Simulation summary

Compound, Space group, Method, Remark, Elastic Debye temperature θ_D [K]
Ga4P2AsSb, "Pmm2, orthorhombic", HISS, -, 383.1
TaIrPdNi, "I-4m2, tetragonal", GGA-PBEsol, -, 371.2
ScTiN2, R-3m, GGA-PBEsol, -, 945.4
IrRhZnSi, "F-43m, cubic", GGA-PBEsol, -, 312.6
CsYIn2Br6, R3, HSE, -, 71.28
CaRuGa2, P4/mmm, SOGGA11, -, 339.8
MgCd2SSe2, "Cmc21, orthorhombic", GGA-PBEsol, -, 206.8
ZrZn2Ge, "P4/mmm, tetragonal", HSE, -, 382.0
Na2H4O2BrI, "Pmm2, orthorhombic", GGA-PBEsol, -, 213.7
Lu2Ga, "I4/mmm, tetragonal", HSE, -, 241.1
NaCaTeI, "R3m, rhombohedral", GGA-PBEsol, -, 177.3
Mg4ZnS5, "I-4m2, tetragonal", GGA-PBEsol, -, 345.4
Mg3Pd6Ag2Au, "C2/m, monoclinic", EAM (force field), doubtful: it relaxed to a cell whose proportions differ from the given one's by over 8%, 235.6
CsRb2InBr2Cl2, P2/m, PET-OMat-S (machine-learned potential), -, 130.5
InGaAl2N4, "Cm, monoclinic", PET-OMAD-S (machine-learned potential), -, 593.9
Ca9Te2Se, "C2/m, monoclinic", GGA-PBEsol, -, 197.9
CsYTlInI6, "R3, rhombohedral", PET-OMat-S (machine-learned potential), -, 69.84
La2N, "P4/mmm, tetragonal", GGA-PBEsol, -, 293.4
SrRuHgH6, R3m, AM05, -, 269.2
Al2BNP2, "Cm, monoclinic", GGA-PBEsol, -, 735.0
AgNi3Al4, "Cmmm, orthorhombic", HSE, -, 460.3
Pt3Pd3Ge2Si, "Amm2, orthorhombic", GGA-PBEsol, -, 270.8
CsRb2AsF6, R3, GGA-PBEsol, -, 179.4
SrScPO, Pmc21, SG4, -, 226.3
CdNi2Ga, P4/mmm, HSE, -, 311.2
Zr3HfN4, "Pmm2, orthorhombic", GGA-PBEsol, -, 615.6
Ga3In2P4Sb, "Imm2, orthorhombic", PET-MAD-S 1.6 (machine-learned potential), -, 314.0
CdSnPAs, "Cc, monoclinic", SevenNet-0 (machine-learned potential), -, 189.8
Ba2SrIn2P4, C2/m, PET-MAD-S 1.6 (machine-learned potential), -, 250.9
rubidium tetrachlorozincate (Rb2ZnCl4), "I4/mmm, tetragonal", GGA-PBEsol, -, 190.0
Cd3PbS4, Pm-3m, BLYP, -, 246.3
GaIn3As2PSb, Cm, PET-OMat-S (machine-learned potential), -, 245.5